When tetragonal ordered CoS₀.₅Se₀.₅ (I4̄2d, #122) is calculated with AM05, the density of states within about 0.2 eV of the Fermi level is 0.953 states/eV per atom.
We ran DFT-r2SCAN on KAuCdS2 (P2/c) (-0.5% uniaxial strain along [100]) and found that its hole mass (harmonic mean over directions) is 0.941 m_e, its energy relative to the unstrained cell is 0.077 meV/atom and its uniaxial stress, positive in tension is -0.123 GPa.